Calculated properties

crystal; space group; system; theory; remark; result
MoOCl(a) → MoO(a) + Cl(a) on the Si-terminated (110) face of Mo3Si; -; -; RPBE//rev-vdW-DF2; -; ETS − EIS, with the adsorbed reactant as initial state 1.02 eV
Al3Pt2; P-3m1; -; r2SCAN+rVV10//rev-vdW-DF2; -; enthalpy of formation at 298 K (harmonic approximation) -1.053 eV/atom
first intermediate in the aqueous cleavage of the Si-O bond of Si(CH3)(OH)2-OSiH3 (a cluster model of a low-k organosilicate) by two HF; -; "3 further explicit waters, etchant at 1 mol/L, its parts already together, associative path; at this point: adduct"; ωB97M-V/SMD//B3LYP-D4; -; "Si–O(leaving group) Wiberg bond index 0.45; charge of the central Si in Knizia's intrinsic atomic orbital scheme 1.82 e; net atomic charge of the leaving O from IAO population analysis -0.96 e; Wiberg bond order (WBO) of the new silicon–fluorine bond 0.48"
(2×1) Si(100) with one hydrogen atom chemisorbed on each atom of the surface dimers; -; "etch step (*O)(*Si)(*SiH)SiF + HF(g) + H2O(g) → (*O)(*SiH)SiF2 + *SiH + H2O(g) (HF breaking the Si-Si back bond, with H2O as the proton's relay; O inserted in one of its back bonds), 1.18 nm² supercell"; r2SCAN+rVV10; -; "ZPE correction to the coadsorption energy of both molecules before reaction 0.17 eV; change in zero-point energy from isolated reactants to isolated products 0.04 eV"
Zn interstitial in a-Al2O3; -; EF = E_CBM − Eg/2; DD-PBE0 on r2SCAN geometries; "not checked against measurements; a learned potential made the glass"; charge state with the lowest formation energy 2 e
atomic Ru adsorbed on Al-terminated RuAl(100) precovered with 14.0 O per nm²; -; 1.07 nm² cell; rev-vdW-DF2; "this method missed its lab check on clean surfaces; the surface itself rearranges; an adsorbed atom has sunk below the surface; an adsorbed state may be short-lived; the layer has a lower arrangement that the search missed; may include a further rebuilding of the surface"; "E_form relative to bulk Ru 0.93 eV; adsorption energy difference from the bare surface (positive if weaker) -0.60 eV"
gas-phase reaction WFCl5 → WCl5 + F; -; -; a collision-limit estimate on PBE0-D3(BJ); "not checked against measurements; spin-orbit coupling is treated only roughly"; "upper bound on log10(k∞/s⁻¹) at 200 °C -22.1; upper bound on log10(k∞/s⁻¹) at 300 °C -15.2; upper bound on log10(k∞/s⁻¹) at 400 °C -10.4"
Cl substituting for Al at the coincidence interface of RhAl(110) with O-terminated α-quartz SiO2(0001); -; one solute atom per 1.25 nm², matched at 10:6 surface cells, rotated by 0°, SiO2 strained by 0.9% and -1.1%; RPBE; "the same calculation in r2SCAN missed its lab check; an idealized interface, with no sites tried inside the SiO2; the partner has distorted; a lower structure may exist; a lower, rearranged form isn't counted; the conductor would break within itself first; the fracture surfaces are metastable; the bare oxygen-rich face may have a lower form"; Rice-Wang change in work of separation per solute atom, solute on the RhAl fracture surface (negative if embrittling) -3.95 eV
indium zinc oxide (amorphous, 1 In per 2 Zn); -; "O atom (bonded to 1 In and 3 Zn; 3.40 Å from the defect) at interstitial H (charge +1; as a hydroxyl; nearest metals Zn at 2.4 Å, Zn at 2.6 Å, Zn at 2.6 Å, Zn at 2.6 Å and Zn at 2.7 Å)"; r²SCAN; "such values missed their lab check; a learned potential made the glass; the structure isn't a minimum in HSE06"; "¹⁷O QCC (C_Q) -3.41 MHz; asymmetry parameter of the nuclear quadrupole interaction 0.46"
indium gallium oxide (amorphous, 1 In per 1 Ga); -; "O atom (bonded to 2 In and 1 Ga; to 3 In and 1 Ga without the defect; 2.85 Å from the defect) at interstitial H (charge -1; as a hydroxyl; nearest metals Ga at 2.5 Å, In at 2.6 Å, In at 2.8 Å, In at 2.9 Å and In at 3.0 Å)"; r²SCAN; "such values missed their lab check; a learned potential made the glass; metals trap two of the electrons, and in HSE06 such forms are almost never as stable as charge +1; includes a lasting rearrangement of the glass"; "¹⁷O QCC (C_Q) 5.52 MHz; asymmetry parameter of the nuclear quadrupole interaction 0.55"
single Ru adatom on Cu(100) with 0.25 ML Mo substituted into the top layer; -; -; RPBE; "not checked against measurements; the added element's arrangement is assumed"; exchange diffusion barrier with a surface atom 0.737 eV
non-crystalline Al2O3 with 7.2 surface OH groups per square nanometer; -; "reaction O-H* + Ru(EtCp)2 → O-Ru(EtCp)* + EtCpH (Ru(EtCp)2 = bis(ethylcyclopentadienyl)ruthenium) at a full inhibitor layer of bis(dimethylamino)dimethylsilane (bound by SiMe2(NMe2)2 + H* → SiC4H12N* + C2H7N; 1.8 per nm²), A = 1.11 nm², P = 10 Pa"; transition-state theory on HSE06-D3(BJ)//r2SCAN+rVV10; "not checked against measurements; one patch of a glass that a learned potential made; the slab has a lower form; with estimated vibrations"; "Arrhenius Ea of the reaction from the adsorbed state at 250 °C 3.71 eV; log10 of the rate constant from the adsorbed state in s⁻¹ at 250 °C -23.8; log10 of the reverse rate constant in s⁻¹ at 250 °C 10.4; log10 γ (γ = reaction probability per collision) at 250 °C -35.8"